optB86b-vdW run on PbMoF6 [R-3, no. 148] finished: computed VBM–CBM gap = 0.00 eV
LDA run on Ga4TeSeS2 [Cm, no. 8], under biaxial strain of +1% in the (100) plane finished: computed VBM–CBM gap = 0.54 eV
SCAN+rVV10 run on Nb4CN3 [Cmm2, no. 35] finished: computed VBM–CBM gap = 0.00 eV
DD-r²SCANH run on silica (SiO2) [P2_1/c, no. 14], under biaxial strain of +0.75% in the (100) plane finished: computed VBM–CBM gap = 10.54 eV; vs experimental value: unstrained SiO2 (phase not stated): band gap = 9.0 eV (300 K)
r²SCAN run on Zr4ZnGa [I422, no. 97] finished: computed VBM–CBM gap = 0.00 eV
rev-vdW-DF2 run on Na3H2At [I4/mmm, no. 139] finished: computed VBM–CBM gap = 3.34 eV
HSE03 run on Nb3MoCN2 [Immm, no. 71] finished: computed VBM–CBM gap = 0.00 eV
HSE12s run on In2GaAlN4 [P-42m, no. 111], under biaxial strain of -1% in the (001) plane finished: computed VBM–CBM gap = 2.04 eV
PBEsol run on CsRbBr4 [C2/m, no. 12] finished: computed VBM–CBM gap = 1.96 eV
optPBE-vdW run on Rb5HBr3F [Cm, no. 8] finished: computed VBM–CBM gap = 3.20 eV
PBEsol run on SrErIr4 [F-43m, no. 216] finished: computed VBM–CBM gap = 0.00 eV
HSE06 run on Ta2MoPd [Fm-3m, no. 225] finished: computed VBM–CBM gap = 0.00 eV